DFT results

Li2ZnCdIn2Se6 [P1] by PBEsol+D3(BJ) (remark: doubtful: it includes the strain energy of another functional's geometry) -> energy of mixing ΔE_mix (reference states: LiCdInSe3 and LiZnInSe3, both in space group Cm) 1.000 meV/atom